Simulation summary

[HSE06 on r²SCAN+rVV10 geometries] polar orthorhombic (Pca21) ZrO2, (001) film at +1% biaxial strain (remark: not checked against measurements): theoretical band-gap energy = 5.52 eV